At the DFT (r2SCAN) level, Ca2Pt4AgSb3 (space group P-4m2) shows a states at Fermi level with spin-orbit coupling of 0.39 per eV per atom.
According to DFT (r2SCAN), IrPtZn2 (space group P4/mmm) has a states at the Fermi level of 0.28 per eV per atom.